{"formula": "N on O's site in amorphous InGaZnO4 (cooled at 270 K/ps)", "case": "at an O site originally bonded to Ga at 1.90 Å, Zn at 1.98 Å, Zn at 2.05 Å, In at 2.19 Å", "xc": "DFT-r2SCAN", "remark": "a learned potential made the glass; not checked against measurements, and a related check on crystals missed; a single hole may be bound too weakly; one site in one model", "(1+/0) level's depth below the conduction band minimum [eV]": 0.77, "(0/1−) level's depth below the conduction band minimum [eV]": 0.48, "(1+/0) level relative to the valence band maximum [eV]": 0.75, "(0/1−) level relative to the valence band maximum [eV]": 1.04}